Computed values

crystal  system  functional  remark  defect level (0/-1) above E$_{V}$ of a-In$_{2}$O$_{3}$ [eV]
interstitial hydrogen near the interface between amorphous HfO$_{2}$ and the underlying amorphous In$_{2}$O$_{3}$  5.4 Å inside a-HfO$_{2}$ from interface 2, coordinated by 1 O (q = +1) or 2 Hf (q = -1)  HISS  one site in one model; a metastable level in HSE06; the same calculation in HSE06 missed its lab check  1.61